Calculated properties

H-terminated Si(100)-(2×1) with one H per dimer atom, reaction Si-H* + SiH3(NiPr2) → Si-SiH3* + HNiPr2 (ligand exchange on a hydrogen-ended surface), 1.18 nm² simulation cell
functional: r²SCAN+rVV10
d(Si-Si) of the new bond, product: 2.34 Å